Q: What does DD-RSH-CAM give for silver at an interstitial site in tetragonal magnesium fluoride (remark: a lower state may be missing; the guest may have taken a host atom's site; this method missed its lab check on levels)?
A: The full width at half maximum of the emission band at room temperature for electron capture at charge +2 is 0.94 eV.

Q: What does r2SCAN give for a Zn atom (bonded to 4 O; 3.06 Å from the defect) at an O vacancy with one H 2.5 Å away (charge -1; as H on metal; the missing O was bonded to 2 In and 2 Zn; the metals nearest to the vacant site are In at 1.7 Å, Zn at 1.8 Å, In at 2.1 Å, Zn at 2.3 Å and Ga at 3.4 Å) in low-density non-crystalline InGaZnO4 (mass density 5.24 g/cm³) (remark: such values missed their lab check; a learned potential made the glass; it may ionize in a larger cell; metals trap two of the electrons, and in HSE06 such forms are almost never as stable as charge +1)?
A: The nuclear quadrupole coupling constant C_Q of ⁶⁷Zn is -10.8 MHz and the quadrupolar asymmetry is 0.65.